DFT results

Compound  Case  Functional  Remark  Increase in resistance-area product over the clean boundary [fΩ m²]  Resistance-area product [fΩ m²]  Mean electron reflection probability [%]  Area-normalized Landauer conductance [×10¹⁵ S/m²]
Mn substituting for Al at the Σ5 (210)[001] symmetric tilt grain boundary in CsCl-type NiAl  5.45 solute atoms per nm²  LDA + Landauer transport  the same calculation in r2SCAN missed its lab check on pure metals' clean boundaries; what a magnetic solute adds depends strongly on the functional; may not be converged  0.255  1.03  51.3  0.4986